Relaxed structures from a DFT study of a Si vacancy near the interface of HfO2/SiO2 on Si(110)

They can include metastable forms and reference structures, such as a clean host or a free molecule. Learned potentials proposed many of the starting structures, and made any amorphous part.

A periodic cell (H8Hf68O260Si243, charge +2), relaxed in HSE06:
579
Lattice="10.8885 11.549 0 -10.8885 11.549 0 -0.6497 0.8591 35.8661" pbc="T T T"
Si -4.082 7.776 0.117
Si -2.868 5.688 0.187
Si -8.32 9.801 0.234
Si -2.967 9.898 0.191
Si 2.405 17.381 0.181
Si 6.716 7.839 0.253
Si 7.851 9.924 0.347
Si 2.911 10.262 0.347
Si -2.842 17.427 0.319
Si 1.16 19.421 0.337
Si -8.285 13.613 0.437
Si 2.558 13.67 0.432
Si -4.114 15.409 0.367
Si 2.126 5.948 0.478
Si -4.374 11.808 0.452
Si 6.46 11.838 0.474
Si -2.767 13.479 0.516
Si 8.075 13.481 0.532
Si 6.668 15.357 0.46
Si 1.082 15.475 0.505
Si 1.103 3.849 0.558
Si -9.658 11.7 0.552
Si 1.174 11.768 0.581
O 1.136 7.235 0.9
Si 3.893 5.9 2.144
Si -0.012 7.61 2.099
Si -5.511 7.783 2.087
Si -1.437 9.64 2.073
Si 3.922 17.44 2.081
Si -1.532 5.796 2.173
Si 5.358 7.77 2.197
Si -6.954 9.684 2.18
Si 4.002 9.685 2.32
Si -5.68 11.653 2.344
Si -5.56 15.534 2.258
Si 5.278 15.508 2.336
Si -1.546 17.432 2.305
Si -0.172 19.376 2.298
Si -1.574 21.302 2.263
Si -1.47 1.943 2.426
Si 5.196 11.721 2.392
Si -1.448 13.541 2.419
Si -6.95 13.622 2.353
Si 3.862 13.63 2.38
Si -0.19 15.505 2.437
Si -0.205 3.879 2.452
Si -0.137 11.591 2.469
Si 10.78 11.598 2.453
Si -2.865 5.889 4.131
Si -4.24 7.791 4.091
Si 1.19 7.764 4.148
Si -2.805 9.663 4.072
Si 2.591 17.461 4.109
Si 2.605 5.878 4.168
Si 6.637 7.795 4.187
Si -8.284 9.688 4.167
Si 2.55 9.688 4.199
Si 7.998 9.72 4.21
Si -4.191 11.602 4.162
Si -8.329 13.596 4.25
Si -2.907 13.574 4.245
Si -4.24 15.529 4.212
Si 6.658 15.523 4.229
Si -2.875 17.442 4.228
Si 1.192 19.362 4.212
Si 1.218 3.973 4.299
Si -9.62 11.622 4.296
Si 1.243 11.634 4.309
Si 6.643 11.645 4.252
Si 2.512 13.614 4.281
Si 7.981 13.572 4.265
Si 1.206 15.559 4.297
Si -5.579 7.802 6.045
Si -1.523 5.888 6.08
Si 3.928 5.876 6.125
Si -0.15 7.798 6.095
Si 5.281 7.796 6.105
Si -6.929 9.719 6.098
Si -1.527 9.71 6.076
Si 3.933 9.715 6.121
Si -5.563 11.636 6.085
Si 5.266 11.658 6.14
Si -6.924 13.574 6.127
Si 3.935 13.602 6.147
Si -5.592 15.511 6.13
Si 5.289 15.53 6.134
Si 3.926 17.45 6.076
Si -1.523 17.453 6.149
Si -1.526 21.278 6.143
Si -1.512 2.034 6.173
Si -0.158 3.971 6.204
Si -0.18 11.647 6.151
Si -1.521 13.596 6.162
Si -0.164 15.534 6.212
Si -0.146 19.363 6.15
Si -0.152 23.198 6.15
Si -2.891 5.902 7.996
Si -4.269 7.807 7.992
Si 1.228 7.817 8.02
Si 6.614 7.813 8.033
Si -8.288 9.744 8.038
Si -2.905 9.724 8.009
Si -9.648 11.662 8.017
Si -4.243 11.67 8.024
Si 1.226 11.667 8.012
Si -8.296 13.593 8.047
Si 2.587 17.443 8.048
Si -2.898 17.455 8.045
Si 1.22 3.962 8.122
Si 2.579 5.882 8.072
Si 2.575 9.741 8.051
Si 7.976 9.733 8.057
Si 6.63 11.673 8.052
Si -2.88 13.6 8.094
Si 2.572 13.606 8.062
Si 8.001 13.598 8.094
Si -4.242 15.519 8.055
Si 1.216 15.528 8.127
Si 6.643 15.522 8.053
Si 1.237 19.38 8.054
Si -1.467 5.923 9.863
Si -5.635 7.819 9.919
Si -0.136 7.845 9.932
Si 5.244 7.819 9.949
Si -1.53 9.746 9.927
Si -5.615 11.684 9.934
Si -0.188 11.661 9.851
Si -1.466 17.482 9.9
Si -0.183 23.209 9.852
Si -1.481 2.05 10
Si 3.914 5.864 10.032
Si -6.972 9.758 10.006
Si 3.904 9.757 10.016
Si 5.26 11.685 9.96
Si -6.99 13.616 10.004
Si -1.475 13.607 10.001
Si 3.893 13.621 10.009
Si -5.582 15.51 9.991
Si 5.307 15.512 9.991
Si 3.918 17.417 10.014
Si -0.13 19.402 9.962
Si -1.53 21.3 9.963
Si -0.155 3.997 10.05
Si -0.153 15.557 10.061
Si -4.181 7.823 11.747
Si -9.765 11.675 11.74
Si 1.124 11.678 11.736
Si -2.8 5.94 11.752
Si 6.705 7.823 11.771
Si -4.214 11.711 11.803
Si 6.664 11.709 11.83
Si -8.514 13.657 11.838
Si 2.372 13.663 11.841
Si -4.031 15.517 11.784
Si 6.856 15.514 11.784
Si -2.799 17.493 11.784
Si 1.235 7.806 11.855
Si -8.369 9.785 11.944
Si -2.85 9.768 11.89
Si 2.51 9.782 11.949
Si 8.033 9.769 11.919
Si 1.245 19.358 11.875
Si 2.541 5.881 11.981
Si 8.1 13.548 11.958
Si -2.784 13.553 11.958
Si 2.552 17.434 11.975
Si 1.03 4.008 12.11
Si 1.035 15.565 12.12
Si -5.511 15.602 13.511
Si 5.381 15.601 13.518
Si -5.727 11.929 13.556
Si 5.147 11.927 13.581
Si -7.041 13.841 13.583
Si 3.843 13.845 13.588
Si -5.498 7.967 13.653
Si 5.385 7.96 13.67
Si -6.79 9.876 13.713
Si 4.088 9.867 13.722
Si -0.141 11.688 13.677
Si -0.143 23.224 13.682
Si -1.619 5.95 13.761
Si 4.075 5.957 13.786
Si -0.096 7.742 13.764
Si -1.4 9.66 13.802
Si -1.612 17.502 13.79
Si 4.086 17.508 13.783
Si -0.085 19.291 13.783
Si -1.404 21.198 13.823
Si -1.681 1.858 14.091
Si -0.46 3.95 14.125
Si -1.679 13.416 14.096
Si -0.45 15.504 14.144
O -9.677 11.849 14.655
O 1.212 11.872 14.651
H -2.626 6.154 14.84
H -4.965 12.158 14.783
H 5.885 12.156 14.822
O -4.531 8.334 14.926
H -2.606 17.706 14.88
O 6.348 8.312 14.952
O -7.579 14.279 15.111
O 3.298 14.291 15.113
O 0.799 7.759 15.175
O -2.152 9.341 15.238
O -5.247 15.462 15.177
O 5.637 15.46 15.186
O 0.803 19.316 15.197
O 3.514 5.424 15.271
O -7.029 9.673 15.341
O 3.839 9.652 15.346
O 3.517 16.983 15.269
O -2.148 20.856 15.259
O -2.645 13.008 15.393
O 8.237 12.993 15.384
O 0.218 4.208 15.632
O 0.222 15.756 15.657
Si -6.769 15.535 15.828
Si 4.113 15.542 15.83
Si -3.621 9.231 15.907
Si 7.268 9.207 15.924
O -4.042 10.789 16.123
O 6.851 10.767 16.118
Si -9.643 11.518 16.223
Si 1.245 11.517 16.215
O 0.423 10.131 16.319
O 0.422 21.683 16.36
Si 0.894 8.601 16.541
Si -3.272 12.133 16.632
Si 7.614 12.116 16.623
Si 0.909 20.155 16.565
Si -7.45 9.889 16.863
Si 3.421 9.871 16.869
O -8.19 11.329 16.885
O 2.692 11.319 16.886
O -10.372 12.676 17.017
O 0.509 12.658 17.027
Si -0.157 4.49 17.169
O 2.386 8.651 17.166
Si -0.148 16.029 17.196
O 2.411 20.211 17.163
O -1.512 5.372 17.334
O -3.704 8.484 17.32
O 7.185 8.471 17.344
O -6.83 15.439 17.417
O 4.04 15.442 17.421
O -1.498 16.916 17.372
O -4.345 12.98 17.532
O 6.529 12.954 17.514
O -2.1 11.659 17.648
O 8.788 11.651 17.64
O -0.088 8.047 17.668
O -0.05 19.582 17.703
O -0.478 3.154 18.01
O 1.027 5.256 17.965
O -0.476 14.688 18.028
O 1.038 16.783 18.004
O -6.378 9.915 18.076
O 4.494 9.891 18.08
Si 0.481 1.929 18.39
Si 0.477 13.457 18.402
O -3.857 5.895 18.616
Si -2.27 5.759 18.684
Si -2.247 17.302 18.728
O -3.836 17.435 18.668
O -8.957 13.879 19.006
O 1.929 13.853 19.017
O -1.928 7.334 19.145
Hf -4.048 7.95 19.148
Si -4.374 13.373 19.112
Si 6.506 13.358 19.091
Si -0.431 8.011 19.222
O -1.909 18.882 19.173
Hf -4.029 19.495 19.178
O 7.277 14.733 19.318
Hf -7.239 15.284 19.334
Hf 3.634 15.26 19.336
Si -0.412 19.559 19.254
O -3.583 14.734 19.363
Hf -1.782 11.15 19.503
Hf 9.124 11.154 19.497
O -0.106 1.03 19.64
Si 1.227 5.545 19.567
Si -6.683 9.51 19.636
Si 4.213 9.499 19.647
Si 1.228 17.082 19.606
O -6.128 7.937 19.665
O 4.785 7.931 19.691
O -0.109 12.562 19.654
O 4.999 13.605 19.747
O 2.813 5.574 19.794
O -5.878 13.632 19.761
O 2.815 17.122 19.829
O -3.2 9.644 19.862
O 7.711 9.642 19.874
O 0.567 6.986 19.961
O -0.537 9.447 19.966
O -3.631 12.183 19.975
O 7.265 12.186 19.961
O 0.568 18.522 20.002
O -0.519 21.001 19.983
O -1.919 4.996 20.07
O -8.175 9.824 20.11
O 2.724 9.808 20.137
O -1.892 16.543 20.115
O 0.552 4.377 20.452
O 0.57 15.902 20.488
O 4.996 16.335 20.496
O -5.878 16.352 20.517
Hf -3.916 4.561 20.707
O -5.689 10.172 20.722
O 5.217 10.184 20.708
Hf -3.899 16.118 20.746
O -4.211 6.725 20.976
O -4.188 18.283 21.029
Hf 1.59 13.032 21.088
Hf -9.295 13.063 21.076
O -7.902 14.541 21.13
O 2.99 14.507 21.139
Hf 4.506 6.67 21.434
Hf 4.456 18.205 21.384
O 9.018 11.322 21.54
Hf -4.007 10.785 21.586
Hf 6.9 10.786 21.582
O -1.873 11.31 21.553
O 3.158 12.044 21.787
O -7.731 12.076 21.779
Hf -0.808 4.688 21.9
Hf -0.795 16.183 21.942
O 3.112 8.002 22.04
O -10.185 11.246 22.004
O 0.706 11.216 22.017
Hf 4.586 13.645 21.962
Hf -6.312 13.701 21.981
O 3.072 19.546 22.022
O -1.356 7.47 22.074
Hf -8.422 10.041 22.115
Hf 2.49 10.017 22.146
O -4.503 14.645 22.1
O 6.377 14.621 22.058
O -1.348 19.066 22.13
Hf -0.911 9.448 22.223
Hf -0.916 21.036 22.251
O -2.83 5.048 22.51
O -2.796 16.601 22.545
O -3.13 9.222 22.555
O 7.754 9.246 22.59
O -5.233 12.059 22.636
O -1.449 2.907 22.685
O 5.659 12.023 22.661
O -1.457 14.406 22.73
O 3.395 5.607 22.799
Hf -3.18 7.154 22.754
O 3.364 17.156 22.788
Hf -3.152 18.706 22.816
O 1.007 2.194 22.85
O 0.941 8.796 22.923
O 1.004 13.704 22.869
O 0.513 5.575 22.954
O -5.307 7.418 23.049
O 0.496 17.134 22.976
O 0.938 20.383 22.951
O 5.607 7.43 23.115
Hf -0.758 0.922 23.267
Hf -0.757 12.417 23.285
Hf 1.782 6.994 23.427
Hf 1.755 18.572 23.441
O -7.113 10.091 23.716
O 3.749 14.431 23.728
O -7.155 14.486 23.734
Hf 7.571 14.497 23.743
O 3.802 10.07 23.771
Hf -3.32 14.455 23.793
O -1.133 10.465 23.914
O 8.237 12.587 23.929
O -1.133 22.083 23.924
O -2.636 12.536 24.003
O 5.949 16.292 24.417
Hf -6.027 8.546 24.538
O -4.942 16.272 24.492
Hf 3.98 16.385 24.494
Hf 4.868 8.526 24.62
O -4.614 10.182 24.626
Hf -5.951 11.719 24.575
Hf 5.006 11.724 24.625
Hf -6.904 16.439 24.555
O -2.574 6.811 24.712
O 6.303 10.166 24.705
O 3.337 7.148 24.829
O -4.85 13.453 24.844
O 6.06 13.482 24.844
Hf 1.915 13.834 24.764
Hf -9.004 13.914 24.751
O -2.589 18.335 24.774
O 3.305 18.731 24.827
O 0.219 12.669 25.069
O -10.719 12.768 25.055
O 2.053 15.818 25.25
O 2.067 4.333 25.31
O 0.694 6.831 25.302
O 3.167 12.349 25.347
O -7.788 12.399 25.289
O 0.632 18.36 25.359
Hf -2.611 10.565 25.466
Hf 8.278 10.59 25.477
O -2.943 3.604 25.633
O -2.964 15.098 25.681
Hf -3.791 5.536 25.945
O -5.06 7.16 25.948
Hf -1.079 7.382 26.033
Hf -3.761 17.03 26.03
O -5.036 18.677 26.024
O -1.154 9.263 26.105
Hf -1.122 18.942 26.125
O -1.165 20.835 26.064
O -6.45 9.308 26.479
O 8.857 12.107 26.53
O 4.503 9.288 26.598
O -5.693 11.869 26.639
O -1.939 11.989 26.564
O 3.853 16.984 26.603
O 3.852 5.469 26.696
O 5.325 11.886 26.703
Hf -4.48 13.934 26.789
Hf 6.52 13.973 26.781
Hf 1.697 17.212 26.771
Hf 1.702 5.775 26.852
O 1.62 13.631 26.939
O -9.318 13.676 26.951
O -3.583 9.876 27.107
Hf -0.059 12.067 27.105
Hf -11.019 12.16 27.099
O 7.391 9.907 27.185
O -2.304 6.202 27.257
Hf -6.56 7.414 27.333
O 4.47 14.148 27.292
O -6.497 14.161 27.289
O -2.318 17.726 27.33
O -9.197 10.915 27.382
Hf -7.681 12.42 27.435
O -4.675 15.865 27.449
O 6.228 15.926 27.37
Hf 4.454 7.389 27.478
O 1.702 10.86 27.496
Hf 3.296 12.438 27.479
O 2.333 19.114 27.534
O 0.114 4.657 27.609
O 2.465 7.606 27.61
O 0.114 16.253 27.601
O 0.014 7.282 27.839
Hf 5.696 10.244 27.925
Hf -5.271 10.266 27.852
O -0.198 19.046 27.997
Hf 1.068 20.651 28.246
Hf 1.116 9.054 28.327
Hf 4.407 15.846 28.4
O -0.454 1.854 28.542
O -3.954 13.077 28.468
Hf -6.523 15.826 28.451
O 2.454 16.141 28.456
O 2.413 4.665 28.553
O -0.361 13.287 28.554
O 7.068 13.511 28.605
O -0.483 22.103 28.594
Hf 1.029 3.117 28.746
O -0.531 10.217 28.781
Hf 1.036 14.648 28.757
Hf -1.15 5.752 28.856
O -5.915 8.644 28.853
O 4.863 17.745 28.945
O 5.247 8.584 28.979
O -6.621 11.522 29.018
Hf -1.14 17.339 28.998
O 4.392 11.559 29.08
O -5.971 17.685 29.059
O -8.281 13.471 29.349
O 2.688 13.478 29.323
O -2.653 16.318 29.808
O -2.72 4.97 29.9
O -2.665 11.347 29.878
O 8.256 11.617 29.858
Si -3.488 12.728 29.97
O 1.743 20.541 30.028
Si -1.218 22.424 30.007
O 1.84 8.985 30.099
Si 7.484 13.007 30.066
O 0.19 16.033 30.134
Si -1.255 10.641 30.175
O 0.085 4.428 30.279
O -1.143 7.135 30.256
O -6.159 14.92 30.324
O 4.746 15.032 30.335
O -3.734 8.036 30.35
Hf -5.595 7.423 30.492
Hf -6.74 12.761 30.601
Hf 4.225 12.861 30.609
O -2.528 13.851 30.604
O -1.183 18.515 30.595
Hf 5.382 7.316 30.655
O -1.533 21.045 30.719
O 8.435 14.104 30.847
O -4.812 12.519 30.87
O 6.157 12.746 30.939
O -3.663 19.385 30.919
O -0.208 23.334 30.901
Si -2.277 7.979 31.006
O -0.183 11.567 30.955
Si -2.702 15.376 31.105
Si -2.8 4.079 31.198
O -1.615 9.435 31.198
Si -2.108 19.645 31.251
O -6.905 8.554 31.404
O 4.034 8.447 31.507
Si 2.385 20.151 31.472
Si 2.453 8.642 31.557
O 0.499 14.007 31.579
Si 0.078 15.575 31.695
Si -5.655 15.653 31.73
Si 5.158 15.799 31.747
O -5.979 17.208 31.732
O 4.853 17.351 31.664
Si 0.054 4.176 31.872
O 1.832 18.698 31.928
O -4.068 15.48 31.951
O 0.209 2.613 32.085
O 1.745 7.291 32.1
O -1.465 15.711 32.132
O 6.759 15.7 32.072
O -7.524 11.843 32.156
O 3.502 11.956 32.202
Si -0.046 12.593 32.165
Si -11.066 12.592 32.284
O -1.563 4.725 32.359
O -2.643 7.229 32.425
O 2.061 9.771 32.633
O 1.16 16.298 32.645
O 1.898 21.211 32.578
O 1.083 4.95 32.83
O -6.454 14.683 32.794
O 4.397 14.798 32.806
O -1.463 12.731 32.923
O -2.052 19.791 32.861
O 9.255 12.519 32.968
Si -8.565 11.109 33.145
Si 2.434 11.234 33.152
O -9.909 12.003 33.219
O 1.084 12.101 33.208
Si 1.334 17.828 33.175
Si -1.849 6.227 33.356
Si 1.162 6.51 33.35
O -0.401 6.824 33.638
O -0.143 18.219 33.657
Si -1.329 19.179 34.132
Si -6.509 14.564 34.418
Si 4.325 14.593 34.426
Si -1.92 12.598 34.455
Si 8.904 12.589 34.535
O 2.307 17.993 34.479
O -2.653 6.008 34.706
O 1.926 6.88 34.736
O -8.099 10.874 34.695
O 2.898 11.011 34.738
O -2.8 11.251 34.69
H -5.663 8.601 34.817
H 5.142 8.656 34.948
O 8.101 11.232 34.9
O -5.818 13.187 34.94
O 5.014 13.211 34.95
O 8.11 13.96 34.918
O 2.776 14.537 34.891
O -8.052 14.561 34.904
O -2.641 13.96 34.953
O -5.754 15.902 34.954
O 5.047 15.912 35.021
O -2.392 18.297 34.968
O -0.67 20.35 35.039
H -0.495 16.136 35.226
O -0.586 1.138 35.292
H -0.466 4.565 35.258
O -0.562 12.419 35.284
